Computed values

| Formula | Symmetry | Theory | Remark | Energy of mixing from BaZnGe and BaMgGe in the P63/mmc structure [meV/atom] |
|---|---|---|---|---|
| ordered BaMg₀.₂₅Zn₀.₇₅Ge | Imm2, #44 | HSEsol | doubtful: it includes the strain energy of another functional's geometry | 12.19 |